Simulation summary

[HSE06] BeHgZn2Te4 [P-4m2]: E_form = -0.47 eV/atom
[LDA] In2PSb [I-42d]: E_form = -0.15 eV/atom
[LDA] alpha-PbO2-type GeO2 [Pbcn]: E_form = -2.01 eV/atom; vs measured: GeO2 (hexagonal, P3121): formation enthalpy -558.35 kJ/mol (298 K)
[optB88-vdW] HfSn2Se6 [C2/m] (remark: doubtful: it includes the strain energy of another functional's geometry): E_form = -0.60 eV/atom